First-principles data

amorphous InGaZnO4 (cooled at 270 K/ps), O atom (bonded to 3 In and 2 Zn; 2.92 Å from the defect) at an O vacancy holding one H (charge +1; as H on metal; the missing O was bonded to 2 In and 2 Zn; nearest metals Zn at 2.0 Å, Zn at 2.0 Å, In at 2.1 Å, Zn at 3.2 Å and Ga at 3.3 Å) by DFT (r2SCAN) (remark: such values missed their lab check; a learned potential made the glass; includes a lasting rearrangement of the glass) -> ¹⁷O NMR quadrupolar coupling parameter C_Q -1.24 MHz, quadrupolar asymmetry parameter ηQ 0.88